First-principles data

## hydroxylated wurtzite ZnO(0001), with 5.6 bridging OH per nm², Ta atom (in C8H24N4Ta; bonded to 4 N, and to 2 O of the surface) of the adsorbed product of the step O-H* + Ta(NMe2)5 → O-Ta(NMe2)4* + HNMe2, coverage 0.92 per nm²
HSE06 ΔSCF on r²SCAN+rVV10 geometries results
remark: its lab check passed, but had no case like this; the slab has an unscreened polarization field; the slab's own field lowers the top's lines by roughly 0.2 eV against the substrate's; its calibration, in a metal, may not carry over; the product may have lower forms; less sure for a transition metal in a compound
BE(Ta 4f7/2) relative to E_vac of the surface prior to adsorption (single-line experimental calibration): 27.48 eV